Computed values

r2SCAN+rVV10 gives La2SnO5 (C2/c) an E_f of -3.11 eV/atom.

r2SCAN+rVV10 predicts that triclinic Ti3AuSb5 (P-1) has a mass density of 8.40 g/cm3, an E_compound − E_competing phases of 54 meV per atom, an E_coh per atom of 4.02 eV/atom and a Fermi-level density of states of 0.30 per eV per atom.